Computed values

Q: What does PET-OMAD-S (machine-learned potential) give for Ag2InGaTe4 (space group I-42m)?
A: The shear modulus (Hill average) is 17.79 GPa, the Young's modulus (Hill average) is 47.21 GPa, the elastic constant C11 is 59.98 GPa, the elastic constant C12 is 38.12 GPa, the elastic constant C13 is 37.62 GPa and the elastic constant C33 is 61.73 GPa.

Q: What does optB88-vdW give for triclinic gallium niobium oxide GaNbO4 (space group P1) (P1-ordered, unlike-pair fraction 65%)?
A: The electron effective mass is 2.84 m_e.

Task: estimate the r2SCAN+D3(BJ) result for rhombohedral Te3As4 (space group R-3m) (uniaxial ε_[0001] = +3%, ε⊥ = 0).
Answer: mean distance to the nearest neighbour 2.769 Å, shortest distance from As to its first shell of neighbours 2.597 Å and longest distance from As to its first shell of neighbours 2.969 Å

Task: estimate the DFT (PBEsol) result for cubic intermetallic Pt7Ni (space group Fm-3m) (uniaxial ε_[111] = -3%, ε⊥ = 0).
Answer: density of states within about 0.2 eV of the Fermi level 1.587 states/eV per atom, spin polarisation near the Fermi level -24.80 %, largest spin moment on one atom 0.864 μB, energy relative to the unstrained cell 17.91 meV/atom and uniaxial stress, positive in tension -14.08 GPa